Relaxed structures from a DFT study of Be on Ga's site next to In on Ga's site in GaN (P63mc)

They can include metastable forms, forms that only their symmetry keeps from distorting, and reference structures, such as a clean host or a free molecule. Many lattices were held, and may come from another functional. Learned potentials proposed many of the starting structures, and made any amorphous part.

A supercell with the defect (1 Be, 76 Ga, 1 In and 78 N atoms, charge -1), relaxed in r2SCAN:
156
Lattice="11.1438 -2.7574 5.1846 -1.592 -8.2721 10.3692 6.3679 -5.5148 -10.3692" pbc="T T T"
N 7.958 -6.431 -8.416
Ga 6.371 -7.351 -7.779
N 6.373 -7.358 -5.819
N 12.754 -7.351 -5.82
N 9.559 -7.349 -5.829
N 4.778 -4.591 -5.845
Ga 6.364 -9.194 -5.165
Ga 4.779 -6.425 -5.2
Ga 7.965 -6.424 -5.202
Ga 11.158 -6.435 -5.187
N 6.357 -9.201 -3.2
N 9.563 -9.187 -3.246
N 12.74 -9.192 -3.233
N 15.923 -9.195 -3.228
N 4.766 -6.425 -3.247
N 7.968 -6.428 -3.248
N 11.146 -6.434 -3.231
N 3.18 -3.671 -3.236
N 6.367 -3.681 -3.228
Ga 4.742 -10.16 -2.569
Ga 7.981 -10.128 -2.616
Ga 11.15 -10.107 -2.591
Ga 14.336 -10.105 -2.594
Ga 9.551 -7.354 -2.597
Ga 12.745 -7.351 -2.597
Ga 6.365 -7.333 -2.617
Ga 15.954 -7.333 -2.64
Ga 4.769 -4.59 -2.593
Ga 7.96 -4.595 -2.589
N 4.632 -10.317 -0.651
N 8.091 -10.184 -0.689
N 6.365 -7.23 -0.684
N 6.266 -12.804 -0.6
N 11.176 -10.113 -0.639
N 14.337 -10.112 -0.642
N 3.193 -7.377 -0.636
N 9.552 -7.354 -0.639
N 12.738 -7.352 -0.64
N 4.758 -4.568 -0.638
N 7.971 -4.575 -0.637
N 11.144 -4.593 -0.635
N 3.164 -1.818 -0.634
Be 4.732 -11.969 -0.01
Ga 7.924 -11.986 -0.009
Ga 11.136 -11.955 -0.004
Ga 14.327 -11.951 -0.001
In 6.321 -9.252 -0.015
Ga 9.585 -9.201 0
Ga 12.754 -9.191 0.002
Ga 4.761 -6.408 -0.004
Ga 7.967 -6.411 0.001
Ga 11.146 -6.434 0
Ga 14.334 -6.432 -0.01
Ga 3.167 -3.654 0.003
Ga 6.368 -3.675 0.001
Ga 1.561 -0.86 -0.007
N 4.769 -11.943 1.835
N 14.32 -11.953 1.946
N 11.138 -11.95 1.95
N 9.557 -14.71 1.954
N 7.959 -11.947 1.951
N 3.179 -9.194 1.953
N 9.554 -9.192 1.956
N 12.74 -9.193 1.957
N 1.595 -6.435 1.952
N 4.776 -6.432 1.954
N 7.959 -6.431 1.957
N 11.143 -6.435 1.953
N 3.18 -3.674 1.957
N 6.369 -3.678 1.954
N 9.554 -3.668 1.961
N 6.366 -9.191 2.104
Ga 6.326 -12.841 2.541
Ga 9.543 -12.869 2.587
Ga 12.728 -12.871 2.594
Ga 4.756 -10.16 2.586
Ga 7.972 -10.122 2.62
Ga 11.147 -10.113 2.593
Ga 14.333 -10.121 2.593
Ga 3.186 -7.363 2.589
Ga 9.551 -7.352 2.594
Ga 12.737 -7.353 2.592
Ga 6.367 -7.339 2.624
Ga 1.59 -4.597 2.597
Ga 4.774 -4.592 2.591
Ga 7.967 -4.589 2.6
Ga 11.143 -4.592 2.598
Ga 3.179 -1.828 2.586
Ga 6.377 -1.837 2.596
N 6.359 -12.861 4.522
N 9.541 -12.871 4.542
N 12.699 -12.873 4.541
N 1.586 -10.106 4.546
N 11.145 -10.111 4.547
N 3.185 -7.353 4.545
N 9.552 -7.352 4.549
N 12.736 -7.359 4.546
N 4.78 -4.594 4.544
N 11.145 -4.602 4.546
N 14.412 -15.593 4.587
N 4.765 -10.12 4.554
N 7.97 -10.115 4.57
N 6.37 -7.337 4.573
N 1.59 -4.597 4.553
N 7.973 -4.587 4.552
Ga 12.791 -14.716 5.177
Ga 4.773 -11.955 5.184
Ga 7.95 -11.958 5.18
Ga 11.131 -11.955 5.184
Ga 14.316 -12.008 5.176
Ga 3.182 -9.194 5.186
Ga 6.362 -9.193 5.17
Ga 9.557 -9.189 5.193
Ga 12.745 -9.202 5.183
Ga 1.586 -6.443 5.186
Ga 4.771 -6.43 5.194
Ga 7.967 -6.421 5.195
Ga 11.147 -6.431 5.185
Ga 3.189 -3.672 5.175
Ga 6.378 -3.674 5.183
Ga 9.574 -3.637 5.183
N 12.735 -14.705 7.136
N 7.957 -11.952 7.135
N 11.137 -11.949 7.136
N 3.181 -9.195 7.139
N 6.364 -9.192 7.131
N 9.554 -9.188 7.142
N 1.581 -6.452 7.132
N 4.769 -6.434 7.146
N 7.96 -6.434 7.146
N 11.146 -6.436 7.139
Ga 9.548 -12.868 7.779
Ga 12.732 -12.87 7.773
Ga 1.583 -10.102 7.782
Ga 4.775 -10.111 7.776
Ga 7.957 -10.11 7.768
Ga 11.146 -10.113 7.772
Ga 3.174 -7.357 7.783
Ga 6.366 -7.356 7.777
Ga -0.029 -7.337 7.829
Ga 9.554 -7.349 7.78
N 4.78 -10.112 9.731
N 7.96 -10.106 9.718
N 11.145 -10.113 9.719
N 3.181 -7.372 9.733
N 6.367 -7.357 9.73
N 9.555 -7.351 9.731
Ga 7.966 -11.932 10.379
Ga 11.143 -11.943 10.381
Ga 3.182 -9.2 10.37
Ga 6.374 -9.194 10.377
Ga 9.553 -9.195 10.36
N 11.139 -11.938 12.331
N 6.379 -9.197 12.329
N 9.548 -9.208 12.287
Ga 7.983 -10.101 13.017
